{"formula": "monoclinic InGaZnO4", "sg": "P2/m", "case": "interstitial fluorine, row-ordered Ga/Zn, charge state -1, Cs symmetry", "xc": "r2SCAN", "bond length F-Ga (at the defect) [Å]": 1.965, "net spin moment [μB]": 0}